DFT results

Q: What does rev-vdW-DF2 give for the band of the bend of NH bonded to C and two Mo (the 2nd highest in wavenumber of 3 such; one mode per cell) at the reacting site after the step aniline → NHPh* + H* (aniline dissociates at a bond to H) on Mo(110) with no preadsorbed species (in-plane cell area of 1.1 nm²) (remark: not checked against measurements; the product may have lower forms)?
A: The integrated IR absorption intensity per cell, polarised along the surface normal is 7.6 km/mol.

Task: estimate the PBEsol ΔSCF on r2SCAN+rVV10 geometries result for an O atom (bonded to C, and to Zn of the surface; accepting an H bond from O; one of 2 alike) of intact adsorbed CO2 on hydroxylated wurtzite ZnO(0001) (5.6 bridging OH/nm²) (0.92 nm⁻² coverage) (remark: not checked against measurements; the slab has an unscreened polarization field; a bond of the surface opens).
Answer: O 1s binding energy minus that of O bonded to C in gaseous CO2 -6.94 eV

Q: What does LC-ωPBE-D3(BJ)/SMD//B3LYP-D4 give for aqueous In-O scission with HF2⁻ as the etching species (InCl2(H2O)-OIn(OH)2(H2O) cluster for In2O3) (3 additional explicit water molecules, 1 M etchant, pathway in which the metal first binds the incoming group) (remark: this method missed its lab check; the change with temperature is unreliable; the metal has fewer neighbors than in many solids, so may react far more easily than its film; the metal may hold too few waters; ωB97M-V's barriers on metals are below measured ones; forms with a further bridge, which can be much lower, were left out)?
A: The log10 of the per-bond transition state theory rate in s⁻¹ at 80 °C in 1 M etchant is 6.7.

Task: estimate the RPBE//r2SCAN+rVV10 result for F/Ru(10-10) with 13.1 F atoms nm⁻² adsorbed on the originally clean surface (surface area of 0.92 nm² per cell) (remark: r2SCAN+rVV10 missed its lab check on level shifts; r2SCAN+rVV10's magnetism here may be an artefact).
Answer: E_vac − E_F 6.46 eV and ΔWF vs. unmodified surface 1.90 eV

Q: What does harmonic transition-state theory on optB88-vdW//rev-vdW-DF2 give for RhCl(CO)2* → Rh(CO)2* + Cl* on Rh(211) already carrying 7.5 × 10¹⁴ NH/cm² (in-plane cell area 1.07 nm²) (remark: the same calculation in rev-vdW-DF2 missed its lab check on clean surfaces' barriers; the layer rearranges into a higher form than its reference, and a lower one may exist; may be too fast, as any rise to the separated fragments isn't counted)?
A: The log10 of the unblocked reaction probability per gas-surface encounter at 300 °C (no blocking by the layer) is 0.0.

Task: estimate the HSE06 on r2SCAN geometries result for interstitial F at the Si core of the 30° Shockley partial in SiC [F-43m] (Burgers vector 1/6⟨112⟩, line along ⟨110⟩, glide plane (111), core structure: glide set, with its core atoms paired along the line, one defect per 12.3 Å of line) (remark: not checked against measurements).
Answer: most stable charge state at the dislocation core with the Fermi level at mid-gap 1 e, thermodynamically stable defect charge state in bulk, midgap Fermi level 1 e and +1/-1 charge-state transition energy in the bulk crystal, away from the dislocation, referenced to the bulk valence band edge 1.15 eV

Task: estimate the r2SCAN+rVV10 result for the reaction Si-O + H2 → Si-H + H-O of one molecule with one Si-O bond in low-density amorphous SiO2 (for one 1.62 Å Si–O bond chosen for its low-energy transition state, attacked Si coordinated by 4 O, leaving O by 2 Si, Si–O–Si angle 129°) (remark: barely checked against measurements; the glass is a bond-switching model; probably about 0.2 eV too low, to judge by coupled cluster on molecules).
Answer: relative TS energy ΔE_TS (w.r.t. the gas-phase reactant and guest-free glass) 2.06 eV and activation energy E_a from the lowest-energy pre-reaction state at the bond 2.14 eV

Task: estimate the HSE06 + one-dimensional multiphonon theory result for a defect pair of a vacancy on the aluminum sublattice and a calcium-on-aluminum substitution in wurtzite AlN (net spin moment: 2 μB for charge +2, 1 μB for charge +1) (remark: the same atoms are lower as another defect; such values missed their lab check badly, and real capture can be far faster).
Answer: hole-capture cross section of the +1 charge state at 300 K, direct multiphonon process 4.1e-18 cm², hole-capture cross section of the +1 charge state at 150 K, direct multiphonon process 5.6e-19 cm², hole-capture cross section of the +1 charge state at 450 K, direct multiphonon process 9.2e-18 cm², hole capture coefficient C_p at 300 K by direct multiphonon capture, initial charge state +1 3.8e-11 cm³/s and E_a(σ_p) near 300 K, q = +1 before capture 0.06 eV

Task: estimate the LAK on r2SCAN geometries result for a Ga atom (neighbours O at 1.80, 1.87, 1.88 and 1.88 Å; nearest metal Ga at 2.87 Å; 2.11 Å from the defect) at an O vacancy (charge +2; the missing O was bonded to 2 Ga and 2 Zn; nearest metals Ga at 2.1 Å, Zn at 2.2 Å, Ga at 2.4 Å, Ga at 3.5 Å and Zn at 3.5 Å) in a-GaZnO (Ga:Zn = 2:1) (remark: such values missed their lab check; a learned potential made the glass; includes a lasting rearrangement of the glass).
Answer: ⁷¹Ga quadrupolar coupling constant C_Q 28.8 MHz and electric-field-gradient (EFG) asymmetry η 0.79

Task: estimate the HSE06 on r2SCAN geometries result for an O atom (bonded to 2 In and 1 Zn; 3.51 Å from the defect) at interstitial H (charge +1; as a hydroxyl; nearest metals Zn at 2.5 Å, Ga at 2.5 Å, Zn at 2.5 Å, In at 2.7 Å and In at 2.7 Å) in In-Ga-Zn oxide (amorphous, 2:1:2 metal atomic ratio) (remark: such values missed their lab check; a learned potential made the glass; includes a lasting rearrangement of the glass).
Answer: ¹⁷O quadrupole coupling constant (C_Q) 3.82 MHz

Q: What does rev-vdW-DF2 give for W(CH2)(CH3)5* → W(CH3)5* + CH2* on W(110) (remark: this method missed its lab check)?
A: The barrier height from the adsorbed reactant to the transition state is 0.10 eV.

Q: What does rev-vdW-DF2 give for the band of the torsion of OH bonded to Hf (mixed with the Hf-O stretch of OH bonded to Hf; 3 modes per cell) on hydroxylated (-111)-oriented monoclinic HfO2 surface with 2.3 × 10¹⁴ terminal and 2.3 × 10¹⁴ bridging OH per cm² (in-plane cell area of 1.3 nm²) (remark: not checked against measurements)?
A: The integrated IR absorption intensity per cell, polarised along the surface normal is 100 km/mol.

Q: What does HSE06-D3(BJ)//r2SCAN+rVV10 give for the reaction PH3(g) → PH2* + H* (dissociative adsorption; PH2 goes to the In rest atom and H to the In adatom) at an adatom and the nearest rest atom (bare In and bare In) on clean InN(0001)-2×2 with In adatoms (1.30 nm² cell) (remark: r2SCAN+rVV10 missed its lab check on barriers; its electronic state is in doubt; the surface has already gained unpaired spins)?
A: The activation barrier relative to the adsorbed state is 0.79 eV.

Q: What does r2SCAN+rVV10 give for XeF2 adsorbed on bare bixbyite In2O3(111) (coverage 0.56 per nm², reacted: split into XeF (on O) and F (on In), 1 Xe-F bond opened) (remark: not checked against measurements; other products may be lower)?
A: The reactive chemisorption energy, gas-phase reference (negative = exothermic) is -2.16 eV.

Q: What does r2SCAN on HSE06 geometries give for a defect pair of a vacancy on the gallium sublattice and a sulfur-on-phosphorus substitution in zinc-blende GaP (charge 0, spin 1, about C3v symmetry, nucleus: Ga with 4 P at 2.36 Å, 4.59 Å from the atom with the most spin, mean of 6 alike)?
A: The spin density integrated over the atom's Voronoi cell is -0.001 electrons.

Q: What does DFT (r2SCAN) give for germanium-doped InSb (F-43m) with a dopant concentration of 4.5×10²⁰ atoms/cm³ (3.12% of the indium replaced) (periodic doping, neutral charge state, lattice vectors held at pristine r2SCAN+rVV10 values, SOC off) (remark: the same calculation in HSE06 missed its lab check; the sampled k-points may miss some valleys)?
A: The optical gap widening in a charged cell of the undoped host with as many extra electrons and a uniform positive background is 1.010 eV, the optical mass of the pristine host at the same free-electron density with compensating jellium is 0.180 m₀ and the unscreened plasma frequency of the undoped host with the same number of electrons in a jellium background is 1.86 eV.

Task: estimate the HISS result for N on O's site near the interface of amorphous Al2O3 on amorphous InGa3Zn2O8 (0.2 Å into the amorphous InGa3Zn2O8 from interface 1) (remark: one site in one model; the glass itself may hold the carrier; includes a wider rearrangement of the stack; the same calculation in HSE06 missed its lab check).
Answer: +2/0 trap level above the valence band edge of amorphous InGa3Zn2O8 2.84 eV

Q: What does DFT (r2SCAN) give for N at a vacancy of Cu near Cu on Al's site in CuAl [C2/m] (on one Al 2d site, cell angle β = 125°) (remark: probably only metastable against splitting into two defects)?
A: The defect relaxation volume (240-site supercell) is -3.5 Å^3, the nearest defect atom–Al distance is 1.83 angstrom and the net atomic charge of the N defect atom from Bader analysis is -2.33 e.

Task: estimate the hybrid DFT (HSE06) result for substitutional Ti on the W site of freestanding single-layer Janus WSSe (2H phase) (remark: such sites, shapes and spins missed their lab check).
Answer: minimum Ti–S distance for defect charge +1 2.41 angstrom, net Bader charge of Ti in the +1 charge state 1.67 e, minimum Ti–S distance for defect charge 0 2.40 angstrom, net Bader charge of Ti in the 0 charge state 1.65 e, net spin polarization N_↑ − N_↓ in the -1 charge state 1 μ_B and minimum Ti–S distance for defect charge -1 2.38 angstrom

Task: estimate the r2SCAN+rVV10 result for the polar Pca2₁ phase of Hf0.5Zr0.5O2 with 12.5 cat.% Ga and compensating vacancies on 3.12% of O sites (ε_xx = ε_yy = +2% referred to the polar phase's (111) plane, this phase's own lowest-energy orientation, one SQS realization, Hf14Zr14Ga4O62) (remark: the best-oriented polar phase is strongly distorted).
Answer: CN_eff(O) 3.1 and average bond distance of O to its bonded neighbors 2.104 angstrom

Task: estimate the rev-vdW-DF2//r2SCAN+rVV10 result for the ligand transfer F* + TiCl4 → Cl* + TiFCl3, which hands Cl to a top Al atom (originally bonded to 3 O and 3 F; already with 1 Cl in place of as many F) on fluorinated α-Al2O3(0001), with 15.3 F per nm² (1.37 nm² cell) (remark: r2SCAN+rVV10 missed its lab check on barriers; a higher saddle may lie on the way; a surface atom is also pulled from its site; the product has a lower form).
Answer: E_a,overall (largest rise from any state to a later one, incl. desorption) 2.22 eV

Task: estimate the DFT (r2SCAN) result for V_O + 2 H near the a-HfO2/a-SiO2 interface (depth in a-HfO2 = 2.0 Å, relative to interface 1) (remark: one site in one model; shallow levels aren't counted; the passivant doesn't stay bonded at the defect; the defect moves or rebonds away from this site).
Answer: lowest-formation-energy charge state with the Fermi level at the valence band edge of amorphous HfO2 4 e and q(E_F = E_CBM), a-HfO2 0.00 e

Q: What does ωB97M-V/SMD//B3LYP-D4 with no outer waters give for [Mo(C5H7O2)(H2O)4]2+ in water (octahedral, quartet, ligand bound by 2 carbonyl O; ligand, in any protonation state: acetylacetonate)?
A: The lowest Wiberg bond order from Mo to the ligand's carbonyl O is 0.51, the highest Wiberg bond order from Mo to the ligand's carbonyl O is 0.52, the smallest Wiberg bond order among the Mo–OH2 bonds is 0.31 and the greatest Mo–O_w Wiberg index among the water ligands is 0.35.

Q: What does LAK on r2SCAN geometries give for an O atom (bonded to 3 Ga; 3.26 Å from the defect) at an O vacancy (charge 0; the missing O was bonded to 3 Ga; nearest metals Ga at 1.4 Å, Ga at 1.9 Å, Ga at 2.3 Å, In at 3.4 Å and Ga at 3.7 Å) in a-InGaO (In:Ga = 1:1) (remark: such values missed their lab check; a learned potential made the glass)?
A: The ¹⁷O quadrupole coupling constant (C_Q) is 3.80 MHz.